Task: estimate the HSE06 result for the (10-10) surface of Ti6N2O (P-31m) (4.5 Å film).
Answer: calculated electronic band gap 0.00 eV

Task: estimate the BLYP+D3 result for the (010) Ga<sub>3</sub>InP<sub>2</sub>As<sub>2</sub> surface (#8) (slab thickness = 10.0 Å).
Answer: calculated electronic band gap 1.10 eV

Q: What does LDA give for a (100)-oriented surface of Pd<sub>5</sub>Sn intermetallic (#65) (slab thickness = 8.0 Å)?
A: The calculated electronic band gap is 0.00 eV.

Task: estimate the HSE06 result for a slab model of the (100) surface of Ca<sub>2</sub>AgIn intermetallic (thickness ≈ 10 Å, indexed as {110} in the underlying cubic cell, La substituted for the outermost Ca).
Answer: calculated electronic band gap 0.00 eV

Task: estimate the HISS+SOC result for BaNiPdP4 (I-4m2).
Answer: calculated electronic band gap 0.00 eV

Q: What does HISS give for Nb<sub>3</sub>VMo<sub>2</sub>Si<sub>4</sub> (niobium vanadium molybdenum silicide) (#38)?
A: The calculated electronic band gap is 0.00 eV.

Q: What does HISS+SOC give for InAl3P2Sb2 (P3m1)?
A: The calculated electronic band gap is 1.03 eV.

Q: What does HSE12+SOC give for a (110)-oriented surface of TiWCr<sub>2</sub>N<sub>2</sub> (titanium tungsten chromium nitride) (#99) (slab thickness = 6.2 Å)?
A: The calculated electronic band gap is 0.00 eV.

Q: What does vdW-DF3-opt2 give for WPtNi intermetallic (#107)?
A: The calculated electronic band gap is 0.00 eV.

Task: estimate the r²SCAN+D3(BJ) result for a sheet of GeC (P2/m) (2 layers).
Answer: calculated electronic band gap 0.00 eV

Task: estimate the HISS+SOC result for a (11-20) film of BaSrPtSi (about 11 Å thick (on the ordered crystal's own axes), with Ca for the outermost Ba).
Answer: calculated electronic band gap 0.00 eV

Task: estimate the HSE06 result for a slab model of the (0001) surface of MgGa<sub>2</sub> intermetallic (around 10 Å in thickness).
Answer: calculated electronic band gap 0.00 eV

Task: estimate the HISS+SOC result for a (001)-oriented surface of Hf<sub>2</sub>N (dihafnium nitride) (#58) (slab thickness = 4.8 Å).
Answer: calculated electronic band gap 0.00 eV

Task: estimate the HSE06 result for HgZn<sub>3</sub>Cd<sub>6</sub>Se<sub>2</sub>Te<sub>8</sub> (#6).
Answer: calculated electronic band gap 1.25 eV

Q: What does HSE06 give for HfTe<sub>2</sub>Cl<sub>2</sub> (#12)?
A: The calculated electronic band gap is 0.00 eV.

Q: What does HSE06+D3 give for a two-dimensional crystal of Pt<sub>4</sub>S<sub>3</sub>Se<sub>5</sub> (#8) (1-layer)?
A: The calculated electronic band gap is 2.14 eV.